| Compound | Symmetry | Case | Method | Remark | net μ_spin per cell [Bohr magnetons] | Largest single-site spin moment (m_max) [Bohr magnetons] |
|---|---|---|---|---|---|---|
| trigonal vanadium bromide VBr2 | P-3m1 | neutral bromine self-interstitial (Br_i), 27 atoms per supercell | LDA | not the ground state | 26 | 2.547 |